[DFT-r2SCAN] ordered In0.125Ga0.375Al0.5As in C2, No. 5, external pressure of 3 GPa: hole mass (harmonic mean over directions) = 0.211 m_e
[r2SCAN+D3(BJ)] C14H12O8S4 in P-1, +1.2% uniaxial strain along [100]: hole mass (harmonic mean over directions) = 2.203 m_e, energy relative to the unstrained cell = 0.024 meV/atom, uniaxial stress, positive in tension = 0.196 GPa
[DFT-PBEsol] In2S3 in Cc, No. 9: hole mass (harmonic mean over directions) = 0.605 m_e
[WC] rhombohedral perovskite GaLaO3, shear strain of +1.8% between the [0001] and [1-100] directions (remark: doubtful): hole mass (harmonic mean over directions) = 1.391 m_e
[HSE06+D3] C26H8Br2F14N2O4 in P-1, at 0.5 GPa (remark: doubtful): hole mass (harmonic mean over directions) = 4.928 m_e
[vdW-DF-cx] delafossite InCuO2, shear strain of +1.12% between the [0001] and [11-20] directions (remark: doubtful): hole mass (harmonic mean over directions) = 3.213 m_e
[optB86b-vdW] TaYMgPbO6 in F-43m, No. 216 (remark: doubtful): hole mass (harmonic mean over directions) = 1.360 m_e
[BLYP] SrNaSbCl6 in P312, No. 149, using the NaCaSbCl6 cell parameters (remark: doubtful): hole mass (harmonic mean over directions) = 1.317 m_e
[PBEsol+D3(BJ)] I2Br in C2, No. 5, +1% [100] uniaxial strain (remark: doubtful): hole mass (harmonic mean over directions) = 0.974 m_e
[AK13] ScHTeSe in Cmc21, No. 36 (remark: doubtful): hole mass (harmonic mean over directions) = 0.453 m_e
[DFT (LDA)] NaAg2AlF6 in Fm-3m, at 4.5 GPa: hole mass (harmonic mean over directions) = 3.175 m_e
[BEEF-vdW] Rb3SbTe4 in I-43m, No. 217: hole mass (harmonic mean over directions) = 1.238 m_e, elastic constant C11 = 18.80 GPa, elastic constant C12 = 4.29 GPa, elastic constant C44 = 0.28 GPa